DFT results

compound	system	theory	remark	initial-state Cu 2p core-level binding-energy shift relative to the perfect crystal, averaged over 3 atoms 2.5 Å from the defect center [eV]	initial-state Cu 2p core-level binding-energy shift relative to the perfect crystal, averaged over 6 atoms 3.2 Å from the defect center [eV]	initial-state Cu 2p core-level binding-energy shift relative to the perfect crystal, averaged over 2 atoms 3.4 Å from the defect center [eV]	Cu 2p binding energy shift relative to defect-free bulk in the initial-state approximation (single atom 3.5 Å from the defect centre) [eV]	initial-state Cu 2p core-level binding-energy shift relative to the perfect crystal, averaged over 3 atoms 4.6 Å from the defect center [eV]
cuprite (cuprous oxide)	pair made of Cl replacing O and a Cu-site vacancy, net charge 0 e	r2SCAN meta-GGA	such values missed their lab check, which had only other elements	0.22	-0.08	-0.16	-0.14	0.17